Computed values

In3GaAsBi3 in R3m, on the lattice of In3GaAsSb3 by DFT-HSE06 → calculated band gap Eg 0.00 eV
ZnInGaSnN4 in Pm by DFT-HSE06 → calculated band gap Eg 0.68 eV
NaLiSe in P4/nmm by DFT-r2SCAN → calculated band gap Eg 3.25 eV
BaPt₂In₂ in I4/mmm by DFT-HSE06 → calculated band gap Eg 0.00 eV
K2NaSb in F-43m by DFT-HSE06 → calculated band gap Eg 1.34 eV
Ga₂GeTe in I4̄2d, (001)-plane biaxial strain: +1% by DFT-PBEsol → calculated band gap Eg 0.19 eV
NbAgCo4 in F-43m by HSEsol → calculated band gap Eg 0.00 eV
LaMn₂Ge₂ in Fmmm by HSEsol → calculated band gap Eg 0.00 eV
Cd5ZnSeS3Te2 in Cm, -3% biaxial strain in the (010) plane, other dimensions held by DFT-r2SCAN → calculated band gap Eg 1.17 eV
L12 ZrPt₃, (001)-plane biaxial strain: -0.75% by MS-B86bl → calculated band gap Eg 0.00 eV
BaPt₃Si₂ in P6/mmm, in the BaPt₃Ge₂ lattice by DFT-HSE06 → calculated band gap Eg 0.00 eV
Zn₂GeSiBiSb₃ in P1 by optB88-vdW → calculated band gap Eg 0.00 eV